DFT results

crystal & symmetry & case & theory & work function Φ [eV] \\
\hline
niobium (Nb) & - & (111) thin film, ~8 Å thick, outermost Nb replaced by Mo & GGA-PBEsol & 4.28 \\
titanium digermanide (TiGe$_2$) & Immm, No. 71 & (010)-oriented surface, 7.0 Å thick layer & r²SCAN & 4.26 \\
CuAl & - & (110) film, about 10 Å thick, with Bi for the outermost Al & r²SCAN & 3.56 \\
CoW$_2$B$_2$ (100) & Immm, No. 71 & 6.3 Å thick layer & DFT-LDA & 5.00 \\
CoAg & P-6m2 & (11-20) surface, 9.3 Å film & DFT-LDA & 4.35 \\
NiCoFe (001) & P2/m, No. 10 & 12.2 Å thick layer & GGA-PBE & 4.97 \\
WVN$_2$ (100) & Imm2, No. 44 & 7.0 Å thick layer & vdW-DF-C09 & 4.40 \\
Ta2NbC3 & Immm & (001) surface, 9.5 Å film & GGA-PBE & 4.03 \\